DFT results

[r2SCAN+rVV10] EuCuSb (space group #194): bulk modulus = 59 GPa
[DFT (r2SCAN)] LuAl4(1 0 5) surface (space group #74): molecular N2 adsorption energy (DFT, r2SCAN) = -1.03 eV
[DFT (r2SCAN)] Sr2Al2O5(0 1 0) surface (space group #46): specific surface energy = 1.41 J m-2
[DFT (r2SCAN)] ScIn2GaN4 (space group Pmn21): net spin moment = 0.00 μ_B/atom
[DFT (r2SCAN)] YSc2Ge6SbTe12 (space group C2/m): net spin moment = 0.00 μ_B/atom
[DFT (r2SCAN)] ScTi2Mo2Tc2(21-37) surface (space group #166): specific surface energy = 2.62 J m-2
[DFT (r2SCAN)] TaNi13Pd2Al4 (space group #123): calculated density = 9.01 g/cc, formation energy with respect to competing phases = 31 meV atom⁻¹, cohesive energy Ec = 4.98 eV per atom, density of states at the Fermi energy = 0.55 per eV per atom
[DFT (r2SCAN)] In14Hf7Zr13N30(0 0 1) surface (space group #6): molecular H2O adsorption energy (DFT, r2SCAN) = -0.09 eV
[DFT (r2SCAN)] Ta2B (space group #87), O_i center: binding energy of a single interstitial O atom = 0.82 eV, change in cell volume induced by one extra oxygen atom = 10.3 Å3, net spin moment change of the simulation cell after inserting one oxygen atom = 0.00 μB
[DFT (r2SCAN)] Li3Ca3Nd3Mg16Zn4 (space group #160): formation energy from the elements = -0.12 eV per atom
[r2SCAN+U+rVV10] Cu13O12(O2) (space group #2), (0 0 1) face: valence band maximum below the vacuum level = 6.65 eV
[r2SCAN+rVV10] Cu7Ga8Se16 (space group #81): modulus of rigidity (G) = 29 GPa, elastic modulus = 75 GPa
[hybrid DFT (HSE06)] TlSbO2 (space group Cc): calculated band gap = 3.06 eV
[r2SCAN+rVV10] Ba8As2S5 (space group #139): net spin moment = 0.00 μ_B/atom
[r2SCAN+rVV10] Cs4ZnSe3(1 0 0) surface (space group #62): valence band maximum below the vacuum level = 2.69 eV
[hybrid DFT (HSE06)] CuAl5TeS7 (space group #164): calculated band gap = 2.42 eV